Task: estimate the r²SCAN result for a (010)-oriented surface of alpha-calcium silicon nitride.
Answer: surface energy 1.89 J/m²